Calculated properties

| Compound | Case | Method | Mean bond length from Ti to the ligand's carboxyl O [Å] | Mean bond length from Ti to the ligand's alcohol OH [Å] | Mean bond length from Ti to hydroxide [Å] | Mean bond length from Ti to water [Å] | Number of hydrogen bonds donated to the outer waters | Number of hydrogen bonds accepted from the outer waters |
|---|---|---|---|---|---|---|---|---|
| aqueous [Ti(C6H6O7)(OH)(H2O)2] complex | octahedral, doublet, ligand bound by 1 alcohol OH and 2 carboxyl O, protonated at carboxyl O and coordinated alcohol O; ligand, in any protonation state: citrate | B3LYP-D4/C-PCM with 12 explicit outer waters | 2.067 | 2.255 | 1.864 | 2.085 | 5 | 7 |